| Crystal | Symmetry | Case | Method | Be vacancy migration barrier from a machine-learned potential [eV] | 3D percolation barrier for beryllium vacancy hopping, computed with a machine-learning force field (MLFF) [eV] |
|---|---|---|---|---|---|
| TcBe₂ | P6₃/mmc | ion: Be, by: vacancy | the learned potential PET-MAD (on structures that it relaxed and DFT didn't) | 1.09 | 1.09 |